Simulation summary

According to HSE06 on r2SCAN geometries, Mo dopant on the Si sublattice at the C core of the 90° Shockley partial on the basal plane in SiC (P6₃mc) (4H polytype, Burgers vector 1/3⟨1-100⟩, line along ⟨11-20⟩, glide plane (0001), core structure: glide set, with the single-period reconstruction, one defect per 12.3 Å of line) (remark: the same calculation in r2SCAN missed its lab check in Si; the clean core has a lower form, which was corrected for) has an Eb to the dislocation (q = 0, Eb > 0 attractive) of 1.85 eV, an Eb to the dislocation (q = +2, Eb > 0 attractive) of 1.61 eV and an Eb to the dislocation (q = +1, Eb > 0 attractive) of 1.44 eV. According to r²SCAN, Na interstitial at the 90° Shockley partial dislocation in Ge (Fd-3m) (Burgers vector 1/6⟨112⟩, line along ⟨110⟩, glide plane (111), core structure: glide set, with the double-period reconstruction, one defect per 16.1 Å of line) (remark: this method missed its lab check in Si) has a segregation energy to the dislocation with EF at VBM + 0.02 eV, sign chosen so that positive means attraction of 1.04 eV and a segregation energy to the dislocation with EF at VBM + 0.24 eV, sign chosen so that positive means attraction of 1.04 eV.